{"compound": "Ag2In2TeS3", "space_group": "C2", "method": "perturbation theory (r2SCAN)", "electronic dielectric constant supplied to AMSET": 7.4}
{"compound": "ThTa2O7", "space_group": "C2/m", "method": "G0W0@r2SCAN", "remark": "or more", "G0W0 electron effective mass along the heaviest direction [m₀]": 50}